| Formula | System | Method | Remark | Result |
|---|---|---|---|---|
| an extra Re atom in amorphous Cu50Ta50 | relaxed from the largest voids, mean over sites | PBEsol on r²SCAN geometries | the same calculation in r2SCAN missed its lab check; a learned potential made the glass; other atoms move most in some hops; single hops understate the barrier to diffusion | lowest single-hop migration barrier 1.32 eV |
| hafnium interstitial in amorphous Ru46W28N26 | relaxed from the largest voids, site-averaged | DFT-r2SCAN | this method missed its lab check; a learned potential made the glass; single hops understate the barrier to diffusion | lowest single-hop migration barrier 1.77 eV; solution energy at the saddle point of the lowest-barrier hop, relative to bulk Hf -0.29 eV |
| an extra Bi atom in amorphous W39Si23N38 | relaxed from the largest voids, mean over sites | RPBE on r²SCAN geometries | the same calculation in r2SCAN missed its lab check; a learned potential made the glass; the glass settled further at some sites; single hops understate the barrier to diffusion | lowest single-hop migration barrier 1.60 eV |
| an extra Hf atom in amorphous W4N | relaxed from the largest voids, mean over sites | RPBE on r²SCAN geometries | the same calculation in r2SCAN missed its lab check; a learned potential made the glass; the glass settled further at some sites; single hops understate the barrier to diffusion | lowest single-hop migration barrier 2.93 eV; solution energy at the saddle point of the lowest-barrier hop, relative to bulk Hf 2.91 eV |
| an extra Ga atom in amorphous Ni60Nb40 | relaxed from the largest voids, mean over sites | PBEsol on r²SCAN geometries | the same calculation in r2SCAN missed its lab check; a learned potential made the glass; single hops understate the barrier to diffusion | lowest single-hop migration barrier 1.19 eV |
| an extra Si atom in amorphous Ni60Nb40 | relaxed from the largest voids, mean over sites | DFT-r2SCAN | this method missed its lab check; a learned potential made the glass; single hops understate the barrier to diffusion | lowest single-hop migration barrier 1.41 eV |
| bismuth interstitial in amorphous Ta2N | relaxed from the largest voids, site-averaged | PBEsol on r²SCAN geometries | the same calculation in r2SCAN missed its lab check; a learned potential made the glass; single hops understate the barrier to diffusion | lowest single-hop migration barrier 2.74 eV |
| lanthanum interstitial in amorphous Ti35Al15N50 | relaxed from the largest voids, site-averaged | RPBE on r²SCAN geometries | the same calculation in r2SCAN missed its lab check; a learned potential made the glass; single hops understate the barrier to diffusion | lowest single-hop migration barrier 1.97 eV |
| silicon interstitial in amorphous W50Si20N30 | relaxed from the largest voids, site-averaged | RPBE on r²SCAN geometries | the same calculation in r2SCAN missed its lab check; a learned potential made the glass; the glass settled further at some sites; some hops don't start from their lowest state; single hops understate the barrier to diffusion | lowest single-hop migration barrier 0.74 eV; solution energy at the saddle point of the lowest-barrier hop, relative to bulk Si 1.40 eV |
| bismuth interstitial in amorphous W4N | relaxed from the largest voids, site-averaged | RPBE on r²SCAN geometries | the same calculation in r2SCAN missed its lab check; a learned potential made the glass; the glass settled further at some sites; single hops understate the barrier to diffusion | lowest single-hop migration barrier 1.88 eV; solution energy at the saddle point of the lowest-barrier hop, relative to bulk Bi 5.14 eV |
| boron interstitial in amorphous Ni60Nb40 | relaxed from the largest voids, site-averaged | PBEsol on r²SCAN geometries | the same calculation in r2SCAN missed its lab check; a learned potential made the glass; single hops understate the barrier to diffusion | lowest single-hop migration barrier 1.01 eV |
| lithium interstitial in amorphous W2C | relaxed from the largest voids, site-averaged | DFT-r2SCAN | this method missed its lab check; a learned potential made the glass; the glass settled further at some sites; other atoms move most in some hops; single hops understate the barrier to diffusion | lowest single-hop migration barrier 2.60 eV; solution energy at the saddle point of the lowest-barrier hop, relative to bulk Li 2.51 eV |
| zinc interstitial in amorphous W4N | relaxed from the largest voids, site-averaged | DFT-r2SCAN | this method missed its lab check; a learned potential made the glass; single hops understate the barrier to diffusion | lowest single-hop migration barrier 2.05 eV; solution energy at the saddle point of the lowest-barrier hop, relative to bulk Zn 2.90 eV |
| an extra Au atom in amorphous MoN | relaxed from the largest voids, mean over sites | DFT-r2SCAN | this method missed its lab check; a learned potential made the glass; other atoms move most in some hops; single hops understate the barrier to diffusion | lowest single-hop migration barrier 1.96 eV; solution energy at the saddle point of the lowest-barrier hop, relative to bulk Au 3.74 eV |
| sodium interstitial in amorphous Ta4N | relaxed from the largest voids, site-averaged | DFT-r2SCAN | this method missed its lab check; a learned potential made the glass; single hops understate the barrier to diffusion | lowest single-hop migration barrier 2.07 eV; solution energy at the saddle point of the lowest-barrier hop, relative to bulk Na 4.56 eV |
| gold interstitial in amorphous Ru72B28 | relaxed from the largest voids, site-averaged | DFT-r2SCAN | this method missed its lab check; a learned potential made the glass; some hops end in hardly any well; single hops understate the barrier to diffusion | lowest single-hop migration barrier 2.39 eV |